First-principles data

An ordered monolayer of the phosphonic acid C12H11O3P (R-PO(OH)2 → RPO3H* + ½ H2, R = biphenyl-4-yl) on bare Al(111) substrate was studied in optB88-vdW on rev-vdW-DF2 geometries (remark: this kind of calculation missed its lab check; at one density or more, a proton has passed between the heads, so the equation gives their average form), where its most favourable monolayer density in terms of energy per molecule (of 3.63, 4.15 and 4.84) equals 3.63 molecules/nm².